Calculated properties

Crystal & Case & Theory & Remark & Lower limit of log10 of the uptake rate on Cu(111) over that on HfO2 (150 °C) & Upper limit of log10 of the uptake rate on Cu(111) over that on HfO2 (150 °C) \\
\hline
Cu(111) (clean) vs. a-HfO2 (6.7 OH nm⁻²) & initial uptake of bis(cyclopentadienyl)dimethylhafnium after the inhibitor trimethoxy(propyl)silane (100 Pa; a full layer wherever it stays), precursor supplied at 10 Pa & transition-state theory on optB88-vdW//r²SCAN+rVV10 (no better than guessing on published processes) & r2SCAN+rVV10 missed its lab check on sticking probabilities; first steps on ideal surfaces, not a film's selectivity; one patch of a glass that a learned potential made; the limits are for a further step that takes 1 s or no time; this approach missed its lab check on selectivity & 31.3 & 37.1 \\